DFT results

We ran HSE on Sr<sub>Ba</sub> in BaAg<sub>2</sub>Sb<sub>2</sub> in Cmme (1 in 6) and found that its substitution energy E<sub>sub</sub> is 0.42 eV.
When a neutral Pd vacancy (site 3 of 3) in FePd3 in I4/mmm (32-atom cell) is calculated with HSE, the average DOS within approximately ±0.4 eV of the Fermi level is 0.387 states/eV per atom, the spin polarisation of the electronic states near the Fermi level is -45.42 %, the M<sub>tot</sub> per cell is 35.4 μ_B and the maximum local spin moment is 3.834 μ_B.
When SrPt<sub>3</sub> in R-3m is calculated with r2SCAN-L, the average DOS within approximately ±0.4 eV of the Fermi level is 0.578 states/eV per atom.
We ran rVV10 on a two-dimensional crystal of PdZrWSe<sub>6</sub> in Cm (1 layer) and found that its ΔH<sub>f</sub> is -0.47 eV atom⁻¹.